[r2SCAN] ScPdZn (space group Cmcm, no. 63), neutral Pd vacancy (VPd): ΔM_tot per vacancy = 0.00 Bohr magnetons
[HSE06 with spin-orbit coupling where it matters, averaged at 300 K, over all directions] Cd2Si2AsP3 (space group C2): average effective mass of holes with the HSE06 hybrid functional = 0.38 m₀
[r2SCAN] ErCoSi (space group Pnma, no. 62): formation energy per atom = -0.7 eV per atom
[r2SCAN] Co2Ni13 (space group P-1, no. 2): formation energy per atom = 0.0 eV per atom